DFT results

Task: estimate the DFT (r2SCAN) result for C on O's site next to S on O's site in monoclinic HfO2 (P21/c) (charge 0, on the O site with 3 Hf at 2.04 to 2.14 Å and the O site with 4 Hf at 2.14 to 2.25 Å).
Answer: Hf Bader charge (one atom, 4.0 Å from the defect center) 2.62 e and O Bader charge (one atom, 4.7 Å from the defect center) -1.34 e

Task: estimate the DFT (r2SCAN) result for a Hf atom (bonded to 1 C at 2.00 Å and 5 O at 2.11 to 2.36 Å; bonded to the added C; 3.6 Å into the amorphous HfO2 from the electrode's outer plane) at C on O's site (2.1 Å into the amorphous HfO2 from the electrode's outer plane) in a stack of metal-insulator-metal stack of amorphous HfO2 and amorphous SiO2 with TiN(001) electrodes (oxygen excess of 1.7 nm⁻²) (remark: one small model of the interface; includes a wider rearrangement of the stack).
Answer: ground-state Bader charge of Hf 2.47 e and number of extra electrons on the core-ionised atom in bands within approximately 1 eV of the Fermi level 0.22